Calculations on the band of the Si-O stretch of OH bonded to Hf and Si (one mode per cell) at the reacting site after the step O-HfCl3* + H2O2 → O-HfCl2(OOH)* + HCl (earlier: HfCl4 binds at O-H and loses Cl as HCl) on α-cristobalite SiO2(101) surface with 4.9 single silanol groups per nm² (lateral cell size 1.6 nm²) with HSE06-D3(BJ) (remark: not checked against measurements; the product may have lower forms; less sure, as it couples to atoms that were held) yield a surface-normal component of the infrared intensity per cell of 35 km/mol.